First-principles data

Crystal, Space group, System, Method, Result
In5RuLu, P4/mmm, constrained to the LaRuIn5 lattice, DFT (PBEsol), phonon-limited basal-plane resistivity at 300 K 23.33 uOhm cm; phonon contribution to the c-axis resistivity at 300 K 26.70 uOhm cm; e-ph coupling constant 0.371; electron mean free path (EMFP) at 300 K 7.388 nm
ordered W0.5Mo0.5Ni, Pm, -, MACE-MPA-0 (machine-learned potential), E_form -0.01 eV/atom